Computed values

r²SCAN gives Bi6ZnO20As4 (space group P1) a bulk-to-shear modulus ratio of 1.82, a speed of sound (longitudinal) of 3.72 km/s, a transverse elastic wave velocity vt of 2.09 km/s, an average acoustic velocity of 2.33 km/s, a Debye temperature TD of 286 K and a minimum lattice contribution to the thermal conductivity of 0.75 W/m-K.
r2SCAN+rVV10 predicts that PuNpTe6 (space group Amm2) has a saturation magnetization of 0.41 T and an electron spin polarisation at εF of 37 %.
r²SCAN gives AlRu3La3 (space group Cmcm) a number of electrons in occupied 5d states per La atom of 2.1, a normalized first moment of the occupied La 5d projected density of states about EF of -2.13 eV, a number of electrons in occupied 4f states per La atom of 0.2, a normalized first moment of the occupied La 4f projected density of states about EF of -1.53 eV, a number of electrons in occupied 4d states per Ru atom of 7.5 and a normalized first moment of the occupied Ru 4d projected density of states about EF of -1.86 eV.
r2SCAN+rVV10 predicts that TmInSnCl6 (space group P312) has a m*_DOS (electrons) of 2.3 m_e, an effective DOS Nc (T = 300 K) of 8.5e+19 cm^-3, an energy difference between the first and second conduction bands of 0.13 eV, a hole effective mass of 1.6 m_e, a density of states effective mass of holes of 1.9 m_e and an effective density of states at the valence band edge at 300 K of 6.3e+19 cm^-3.
r²SCAN predicts that Sc13Al2 (space group P-1) has a computed energy band gap of 0.00 eV.
r²SCAN gives MgBa5 (space group P4/mmm) a mean atomic volume of 59.5 Å³ per atom.
r2SCAN+rVV10 gives Bi3Pd4Ba2Li (space group P-4m2) a ratio of absorption cross-section to particle volume for a small sphere suspended in water at wavelengths of 400 to 700 nm of 22 μm²/μm³ and a ratio of absorption cross-section to particle volume for a small sphere suspended in water at wavelengths of 700 to 1350 nm of 9.0 μm²/μm³.
r²SCAN predicts that Pt2Rh2Mo3 (space group P-1) has a ratio of absorption cross-section to particle volume for a small sphere suspended in water at wavelengths of 400 to 700 nm of 7.5 μm²/μm³ and a ratio of absorption cross-section to particle volume for a small sphere suspended in water at wavelengths of 700 to 1350 nm of 2.6 μm²/μm³.
r²SCAN predicts that TlAgSrF6 (space group P42nm) has a hole effective mass in the ab plane of 3.3 m_e.
r²SCAN gives CuRhCa (space group Imma) a net magnetization of 0.00 μB per atom.
r²SCAN predicts that rutile niobium(IV) oxide has an average partial charge on niobium by Bader partitioning of 2.50 e and an average partial charge on oxygen by Bader partitioning of -1.25 e.
r²SCAN predicts that Al3GaPd4La2 (space group P-4m2) has a mean La Bader volume of 22.1 Å3, a mean Pd Bader volume of 26.6 Å3, a mean Ga Bader volume of 16.8 Å3 and a mean Al Bader volume of 9.9 Å3.
r²SCAN gives TaPdCu (space group P-6m2) a computed energy band gap of 0.00 eV.
r²SCAN predicts that YNiGa3Ge (space group I4mm) has a ρλ figure of merit along the worst transport axis of 34.0 ×10⁻¹⁶ Ω m².
r2SCAN+rVV10 predicts that BaBS3 (space group P1) has a hole effective mass mh* at 12° to the [110] axis of 1.1 m_e, a hole effective mass at 22 degrees from the crystallographic a direction of 2.4 m_e and a m* of holes at 2° from the normal to (001) of 19 m_e.
r2SCAN + spin-orbit coupling predicts that LuSeBr (space group Pmmn) has a valence-band spin splitting of 0.00 meV, a valence-band spin-splitting constant of 0.00 eV Å, a SOC-induced conduction-band spin splitting of 0.00 meV and a spin-splitting strength α in the conduction band of 0.00 eV Å.
r²SCAN predicts that CuCoTi (space group Cmcm) has a zz component of the Ti electric-field-gradient tensor in its principal axis system of -1.70 ×10²¹ V/m², a titanium electric field gradient (EFG) asymmetry parameter of 0.96, a Ti quadrupolar coupling constant CQ (absolute value) of 10.1 MHz, a maximum titanium nuclear quadrupole resonance (NQR) frequency of 1.96 MHz, a zz component of the Co electric-field-gradient tensor in its principal axis system of 3.59 ×10²¹ V/m² and a cobalt electric field gradient (EFG) asymmetry parameter of 0.35.
r2SCAN shifted to the HSE06 gap gives AlAmTaO5 (space group C2/c) a n(0) of 2.41, a clamped-ion dielectric permittivity ε(∞) of 5.83, a n(589 nm) of 2.40, an optical birefringence (λ → ∞) of 0.079, a Δn(589 nm) of 0.971 and an E_onset (direct absorption, α = 1/μm) of 1.47 eV.
r2SCAN+rVV10 gives KZnScCl6 (space group P-31c) an E_form of -2.11 eV/atom.
r2SCAN shifted to the HSE06 gap gives Er2SrO4 (space group Pnma) a n (E ∥ a, λ = 589 nm) of 1.91, a refractive index at 589 nm for light polarized along b of 1.95 and a real part of the refractive index for E ∥ c at 589 nm of 1.93.
r²SCAN predicts that SnCa2Ge2 (space group P4/mbm) has an ε2 at 3 eV excluding the intraband (Drude) term of 10 and an ε2 at 5 eV excluding the intraband (Drude) term of 6.8.
r²SCAN predicts that CoPrGe (space group P4/nmm) has a shear modulus of 42.2 GPa, an elastic modulus (E) of 106 GPa, a Poisson coefficient of 0.26, a mass density of 7.34 g/cc, a bulk modulus (K) of 72.0 GPa and a universal anisotropic index of 0.71.
r²SCAN gives PtLaGe3 (space group I4mm) a mean La Bader volume of 22.0 Å3, a mean Pt Bader volume of 23.6 Å3 and a mean Ge Bader volume of 18.6 Å3.
r2SCAN+rVV10 predicts that C12H32Br2CuO10 (space group P-1) has a θCW of -2.2 K.